Q: What does PBEsol give for the (0 1 0) surface plane of ZrPtSi2 [#26] (13.9 Å thick film)?
A: The work function is 3.1 eV.

Q: What does r²SCAN give for substitutional nitrogen on the sulfur site (N_S) (next to 2 Zn) in ordered Mg0.5CdZn0.5SO [#38] (site fraction 1/8)?
A: The net spin moment of the cell is 1 μB and the largest spin moment on one atom is 0.527 μB.

Task: estimate the PBE result for GeSc2Se2S2 [#44].
Answer: mean electron effective mass 0.48 electron masses

Task: estimate the PBEsol result for a thin (11-20)-oriented layer of ordered In0.5Ga0.5N (around 8 Å in thickness, indices relative to the ordered structure's axes, outermost In exchanged for Al).
Answer: mean distance to the nearest neighbour 1.915 Å, height between the outermost atoms 6.746 Å and distance from a replaced site to the nearest atom of the rest of the film 1.802 Å